According to PET-OMat-S (machine-learned potential), trigonal In4Al2N3Sb3 (space group P3m1) has a volume of 21.1 Å³/atom.
At the MACE-MPA-0 (machine-learned potential) level, orthorhombic TiRuNi3Co3 (space group Amm2) shows a volume of 11.9 Å³/atom.
At the DFT-PBEsol level, Ga2Al4P5As (space group P3m1) shows a volume of 20.7 Å³/atom.
According to MACE-MPA-0 (machine-learned potential), RbKMgSnTe4 (space group P4222) has a volume of 36.1 Å³/atom.